compound & space group & system & functional & remark & ionization energy [eV] \\
\hline
B3 LiCl & - & (110)-oriented surface, film thickness 11.5 Å & r2SCAN & - & 7.89 \\
PbHfO$_3$ & C2/m & (110)-oriented surface, film thickness 3.7 Å & rev-vdW-DF2 & - & 5.60 \\
Mg3N2 & P63/mmc & (10-10) surface, 6.0 Å film & PBEsol & - & 3.43 \\
CaHI & P4/nmm & sheet, 3 layers & rev-vdW-DF2 & - & 6.44 \\
Rb$_2$AgRhCl$_6$ & - & film, in (10-10) orientation,, ~12 Å thick, indexed on the ordered crystal's axes, outermost Rb replaced by Na & HISS & - & 7.24 \\
Zr2Pt2AlBi(110) surface & #122 & d_slab = 11.2 Å & HISS+SOC & - & 4.03 \\
Ge$_2$STe & Pmc2$_1$ & 2D sheet, number of layers: 4 & HSE06 & doubtful & 4.07 \\
CuC$_4$N$_2$H$_4$Cl$_2$ & - & point defect Hg$_\text{Cu}$ in a sheet, on 1 of 4 sublattice sites & SCAN+rVV10 & - & 6.03 \\
Rb2LiCrBr6 & P-3m1 & (10-10) surface, 18.9 Å film & r2SCAN & - & 5.99 \\
Ca$_3$Ga$_2$O$_6$ & I4/mmm & (101)-oriented surface, film thickness 3.7 Å & LDA & - & 5.85 \\
MgAgCl$_3$ & P2$_1$/m & (110)-oriented surface, film thickness 13.1 Å & LDA & - & 6.95 \\
In2Ti2O7 & C2/m & (110) surface, 15.6 Å film & HSE06 & - & 8.13 \\
PbGeI$_4$ & C2/m & 2D sheet, number of layers: 3 & HISS+SOC & - & 6.64 \\
Nb$_3$TeCl$_7$ & P-3m1 & 2D sheet, number of layers: 2 & HSE06+D3(BJ) & - & 5.73 \\
BeZnTe2 & Pna21 & (010) surface, 4.1 Å film & HSE12 & - & 6.48 \\
vacancy-ordered double perovskite Cs$_2$TeCl$_6$ & Fm-3m & (111)-oriented surface, film thickness 6.0 Å & optB88-vdW & - & 6.27 \\